First-principles data

We ran r2SCAN on Ni$_{3}$Pt$_{4}$Cu [P4/mmm] (+2% uniaxial strain parallel to [001]) and found that its density of states within about 0.2 eV of the Fermi level is 0.899 states/eV per atom, its spin polarisation near the Fermi level is -58.66 % and its largest spin moment on one atom is 1.010 μB. We ran HSEsol+SOC on ScTa$_{5}$ [P$\bar{6}$2m] (at p = 1 GPa) and found that its density of states within about 0.2 eV of the Fermi level is 0.788 states/eV per atom. We ran PET-MAD-S 1.6 (machine-learned potential) on SrMg$_{2}$PbGe [I4mm] and found that its bulk modulus is 41 GPa. We ran r2SCAN+D3(BJ) on SnPt$_{4}$S$_{10}$ [C2/m] (at p = 6 GPa) and found that its calculated band gap is 0.21 eV. When In$_{5}$AlP$_{5}$Sb [P3m1] (+2% uniaxial strain parallel to [1$\bar{1}$00]) is calculated with PBEsol, the volume is 26.1 Å³/atom. We ran LDA on Au$_{2}$ZnSiS$_{4}$ [I$\bar{4}$] (remark: doubtful: it includes the strain energy of another functional's geometry) and found that its formation energy is -0.43 eV/atom. When Pd3Pt3Si8 [P2/m] (on the lattice of Pd3Pt3Ge8) is calculated with r2SCAN, the mean distance to the nearest neighbour is 2.499 Å and the mean distance from the Si site to its first shell of neighbours is 2.641 Å. We ran r2SCAN on Pb4ZnS4Se [R3m] and found that its volume is 25.3 Å³/atom. When Ag2CoSiTe4 [I-42m] (+1.6% biaxial strain in the (001) plane) is calculated with PBEsol, the net magnetic moment is 0.24 μB/atom. When Ba2HgMoO6 [Fm-3m] is calculated with LDA, the median energy of the optical transitions is 5.702 eV, the Poisson's ratio (Hill average) is 0.380, the longitudinal speed of sound in a polycrystal is 4.987 km/s, the transverse speed of sound in a polycrystal is 2.194 km/s and the elastic Debye temperature is 302.9 K. We ran r2SCAN+rVV10 on Ge4Se3Te [Pm] (+1.6% uniaxial strain along [010]) and found that its lattice constant a is 4.510 Å, its lattice constant b is 3.951 Å, its lattice constant c is 11.16 Å, its density is 5.469 g/cm³, its mean distance to the nearest neighbour is 2.571 Å and its shortest distance from Se to its first shell of neighbours is 2.531 Å. When B19 MoPt (+1% strain along [100], no Poisson relaxation) is calculated with WC, the density of states within about 0.2 eV of the Fermi level is 0.751 states/eV per atom and the mean Fermi velocity is 3.683 10⁵ m/s. We ran HSE06 on Mg3Y2Lu2Co2 [C2/m] (C2/m order with 75% unlike pairs) (remark: doubtful: it includes the strain energy of another functional's geometry) and found that its formation energy is -0.03 eV/atom. When Ni$_{5}$AgCu$_{4}$Sb$_{2}$ [Cm] is calculated with SOGGA, the density of states within about 0.4 eV of the Fermi level is 0.552 states/eV per atom. We ran PET-MAD-S 1.6+D3(BJ) (machine-learned potential) on H8N2ClF [F-43m] and found that its volume is 7.6 Å³/atom. When CuFeBr$_{2}$I$_{2}$ [C2] is calculated with PBEsol, the volume is 31.5 Å³/atom. We ran PET-OMat-S (machine-learned potential) on ScIn2Ga2N5 [R3m] and found that its volume is 14.1 Å³/atom. When FePdNi$_{6}$ [P4/mmm] is calculated with WC, the density of states within about 0.2 eV of the Fermi level is 1.219 states/eV per atom, the spin polarisation near the Fermi level is -67.59 % and the largest spin moment on one atom is 2.810 μB. We ran HSE06 on La$_{2}$HfN$_{2}$S$_{2}$ [I4/mmm] (remark: doubtful: it includes the strain energy of another functional's geometry) and found that its formation energy is -2.10 eV/atom. When Ti2Co3NiSiGe3 [P1] (+2% uniaxial strain along [100]) is calculated with PBEsol, the density of states within about 0.2 eV of the Fermi level is 0.782 states/eV per atom, the energy relative to the unstrained cell is 3.424 meV/atom and the uniaxial stress, positive in tension is 3.934 GPa. We ran PBEsol on FeNi$_{2}$Se$_{4}$ [C2/m] (two-up, one-down spin sequence) and found that its net magnetic moment is 0.01 μB/atom. When B2 CoGa [Pm$\bar{3}$m] (under biaxial strain of +1.5% in the (111) plane, other dimensions fixed) is calculated with r2SCAN, the calculated band gap is 0.00 eV. When V$_{6}$AlSn [P$\bar{3}$] is calculated with HSE06 (remark: doubtful: it includes the strain energy of another functional's geometry), the formation energy is -0.17 eV/atom. We ran SevenNet-l3i5 (machine-learned potential) on MnCoPtAl [F-43m] (+1% biaxial strain in the (110) plane, other dimensions held) and found that its energy relative to the unstrained cell is 3.020 meV/atom and its mean in-plane stress, positive in tension is 3.530 GPa.